Computed values

Within PET-MAD-S 1.6 (machine-learned potential), As₃InS₆ in Cmc2₁, no. 36 is found to have a bulk modulus of 14 GPa.